{"formula": "NbWS3Se", "sg": "P3m1, #156", "xc": "DFT (PBEsol)", "remark": "doubtful: it includes the strain energy of another functional's geometry", "ΔHf [eV/atom]": -0.94}
{"formula": "Ti3Pt2PdIn2Al", "sg": "Amm2, #38", "xc": "HSE06 hybrid DFT", "theoretical electronic band gap [eV]": 0.00}